Simulation summary

ωB97M-V/SMD//B3LYP-D4 gives the third transition state in the aqueous cleavage of the Si-N bond of SiF2-NH in the ring SiF2NH(SiH2NH)3 (a cluster model of silicon nitride) by HF2⁻ (3 further explicit waters, etchant at 1 mol/L, associative path; at this point: Si-O forms) a WBI(Si–N_leaving) of 0.50, an IAO partial charge of the central Si of 1.92 e, an IAO charge on the leaving N of -0.95 e and a Wiberg bond index (WBI) for the incipient Si–O bond of 0.11.
ωB97M-V/SMD//B3LYP-D4 predicts that the sixth transition state in the aqueous cleavage of the Si-N bond of Si(NH2)F2-NHSiH3 (a cluster model of silicon nitride) by water (helped by NH3) (3 further explicit waters, etchant at 1 mol/L, associative path; at this point: Si-N breaks) has a WBI(Si–N_leaving) of 0.14, an IAO partial charge of the central Si of 1.91 e and an IAO charge on the leaving N of -0.99 e.
ωB97M-V/SMD//B3LYP-D4 predicts that third intermediate, OH⁻(aq) cleavage of Si-N in Si(NH$_{2}$)$_{2}$(OH)-NHSiH$_{3}$ (Si₃N₄ cluster) (6 further explicit waters, etchant at 1 mol/L, associative path; at this point: adduct) has a WBI(Si–N_leaving) of 0.72, an IAO partial charge of the central Si of 1.74 e and an IAO charge on the leaving N of -1.18 e.
ωB97M-V/SMD//B3LYP-D4 gives the intermediate in the aqueous cleavage of the Si-N bond of Si(NH2)2(OH)-NH2 (a cluster model of silicon nitride) by HF2⁻ with NH4⁺ (3 further explicit waters, etchant at 1 mol/L, its parts already together, associative path; at this point: adduct) a WBI(Si–N_leaving) of 0.40, an IAO partial charge of the central Si of 1.80 e, an IAO charge on the leaving N of -0.77 e and a Wiberg bond order of the new Si–F bond of 0.48.
ωB97M-V/SMD//B3LYP-D4 predicts that the first transition state in the aqueous cleavage of the Si-N bond of SiF3-NHCH3 (a cluster model of SiCN) by acid hydrolysis with H3O⁺ (3 further explicit waters, etchant at 1 mol/L, associative path; at this point: Si-O forms) has a WBI(Si–N_leaving) of 0.64, an IAO partial charge of the central Si of 2.13 e, an IAO charge on the leaving N of -0.71 e and a Wiberg bond index (WBI) for the incipient Si–O bond of 0.04.